DFT results

With r2SCAN+rVV10, we obtain for La/Ga co-doped BaTiO3 perovskite (4 La replacing Ba and 4 Ga replacing Ti per 8 f.u.) (one special quasirandom structure, stress-free, monoclinic Cc) (remark: not checked against measurements) an avg. bond distance for Ba of 2.824 Å, a d_min of Ba bonds of 2.706 Å, an ECN of Ba of 11.7, a maximum displacement d_max of Ba from its ideal site of 0.05 Å, an avg. bond distance for La of 2.692 Å and a d_min of La bonds of 2.544 Å.